Simulation summary

## wurtzite indium(III) nitride (space group P63mc), arsenic-for-nitrogen substitution (AsN), defect charge q = 0, n_def = 1 × 10^20 cm^-3, orientation-averaged
PBEsol (partly with r2SCAN force constants) + T-matrix and Boltzmann transport results
remark: the same calculation in r2SCAN missed its lab check; the host's gap nearly or wholly closes in this functional
lattice thermal conductivity at 300 K (free paths limited by boundaries to 20 nm): 9.28 W/(m K)
lattice thermal conductivity at 300 K (free paths limited by boundaries to 100 nm): 19.8 W/(m K)
lattice thermal conductivity at 300 K (free paths limited by boundaries to 1000 nm): 35.5 W/(m K)

## iridium (space group Fm-3m), adsorbed Cl* on the (111) facet, non-reconstructed (332) vicinal, 12.5 Å terraces separated by close-packed type-B steps with triangular microfacets, Cl at the step in 1-fold coordination with edge Ir, Cl–Cl spacing 8.1 Å along the step
DFT (PBEsol) results
remark: not checked against measurements; on a coarse k-mesh; may be a saddle
energy above its best site at the step: 0.41 eV

## amorphous In-Zn oxide (In:Zn = 5:1), In atom (neighbours O at 2.12, 2.15, 2.19, 2.21, 2.32 and 2.37 Å; nearest metal Zn at 2.99 Å), defect-free, quenched sample 4
LAK ΔSCF on r2SCAN geometries results
remark: not checked against measurements; a learned potential made the glass
core-level In 3d binding-energy shift (relative to its element's mean in the defect-free film): 0.11 eV

## monoclinic HfO2 (space group P21/c), Ti on Hf's site next to interstitial N, net spin 1 μB at charge -2 and 0 μB at charge -3, in a metastable form at charge -2
r2SCAN + one-dimensional multiphonon theory with HSE06 coupling results
remark: one charge is never the lowest (negative U); the same atoms are lower as another defect; such values missed their lab check badly, and real capture can be far faster
direct multiphonon capture cross-section at 300 K (electron capture at charge -2): 7.3e-22 cm²

## amorphous InGaO_x (In/Ga = 3/1), O atom (bonded to 3 In and 1 Ga at 2.04 to 2.18 Å), quenched, defect-free, sample ID 7
LAK on r2SCAN geometries results
remark: such values missed their lab check; a learned potential made the glass
quadrupole coupling C_Q of ¹⁷O: 1.07 MHz

## diamond-cubic germanium, substitutional niobium impurity (NbGe), charge-neutral, 1 unpaired spin, Nb relaxed off-center to an interstitial-like position next to a vacancy
r2SCAN + T-matrix and Boltzmann transport results
remark: this method missed its lab check; leaves out scattering by the defect's spin or reorientation; rough, as its electronic state depends on the k-points
lattice thermal conductivity at 300 K (1e17 defects/cm³): 60.2 W/(m K)
lattice thermal conductivity at 300 K (1e18 defects/cm³): 58.9 W/(m K)
lattice thermal conductivity at 300 K (1e19 defects/cm³): 49.9 W/(m K)
lattice thermal conductivity at 300 K (1e20 defects/cm³): 27.2 W/(m K)

## Si(OSiH3)2(NH2)-NHSiH3 + H2F3⁻ reaction in water (Si–N cleavage, silicon oxynitride cluster model), explicit solvation by 3 further H2O, 1 mol dm⁻³ etchant, by an associative mechanism
PBE0-D3(BJ)/SMD//B3LYP-D4 results
remark: this method missed its lab check; probably overstates the barrier, as another protonated group would leave first; ωB97M-V's Si-N barriers are far below those from measured etch rates
Gibbs energy barrier at 25 °C (largest rise from the reactants or any minimum reached first): 51.8 kJ/mol
log10 of the Eyring rate per bond in s⁻¹ (25 °C, 1 mol/L of etchant): 3.7

## bare Cu(111), one impact of a neutral 50 eV Ar atom, incident along the normal, on a line that passes 1.39 Å from Cu at the top and 1.43 Å from Cu at the top, slab at 0 K, depths below the host's highest atom, negative above it
r2SCAN molecular dynamics results
remark: one trajectory, not a mean
gain in potential energy (at 0.8 fs): -0.03 eV
gain in potential energy (at 5 fs): 0.01 eV
gain in potential energy (at 9.2 fs): 0.37 eV
gain in potential energy (at 13.4 fs): 1.92 eV
gain in potential energy (at 17.8 fs): 7.60 eV
gain in potential energy (at 22.7 fs): 20.72 eV